Compound	Symmetry	System	Functional	Remark	Result
(111) surface of SrF2	-	reaction Sr(acnac)* + F* + Hacnac(g) → Sr(acnac)2* + HF(g) (acnac = 4-iminopent-2-en-2-olate) at a top Sr atom (originally bonded to 7 F), 1.29 nm² cell	RPBE//r2SCAN+rVV10	not checked against measurements	ligand-uptake reaction energy 1.90 eV
a-InGaZnO (In:Ga:Zn = 3:2:1)	-	O atom (bonded to 1 In and 2 Ga; 1.68 Å from the defect) at an O vacancy holding two H (charge +2; as one H on metal and a hydroxyl; the missing O was bonded to 3 In and 1 Ga; nearest metals In at 2.1 Å, In at 2.2 Å, Ga at 2.4 Å, In at 2.4 Å and Ga at 3.7 Å)	LAK on r2SCAN geometries	such values missed their lab check; a learned potential made the glass	nuclear quadrupole coupling constant C_Q of ¹⁷O -3.53 MHz
amorphous GaZnO_x (Ga/Zn = 1/2)	-	O atom (neighbours Ga at 1.90 Å (which has 4 O), Ga at 2.00 Å (5 O), Zn at 2.03 Å (4 O), Zn at 2.09 Å (4 O)), defect-free, quenched sample 4, 1 eV broadening, energy scale calibrated to ZnO's measured peak	r2SCAN with half a core hole	not checked against measurements; a learned potential made the glass	X-ray absorption cross-section σ at O K-edge peak 1 of 3 1.01 Mb; O K-edge XAS peak cross-section (peak 2 of 3) 1.12 Mb; O K-edge NEXAFS cross section at the 3rd of 3 maxima 0.96 Mb
α-quartz silica	P3_221	Li_i–C_Si center, charge 0, spin 1/2, about C1 symmetry, nucleus: O with 1 C at 1.40 Å, 1 Si at 1.66 Å and 1 Li at 1.98 Å, 1.4 Å from the atom with the most spin	r2SCAN on HSE06 geometries	-	¹⁷O quadrupole coupling constant -8.95 MHz; local spin population from Voronoi analysis 0.068 electrons